Co3 Fe2 Ni2, (100) surface slab, roughly 8 angstroms thick, using the ordered phase's crystallographic axes by DFT-LDA => DOS within ~0.2 eV of E$_{F}$ 1.053 states/eV per atom, spin polarisation in the vicinity of the Fermi level -68.00 %, maximum site-projected spin moment 2.877 μB
Al2 As1 Ga2 N3 in Cm, neutral Ga-site vacancy (site 4 of 4), supercell size: 32 atoms by HSE => DOS within ~0.4 eV of E$_{F}$ 0.029 states/eV per atom